Computed values

Calculations on C6F4S4 in P21/c, no. 14 with rVV10 yield a calculated direct gap Eg,dir of 0.784 eV. Calculations on CdGa4As4Se in R3m with hybrid DFT (HSE06) yield a calculated direct gap Eg,dir of 1.168 eV.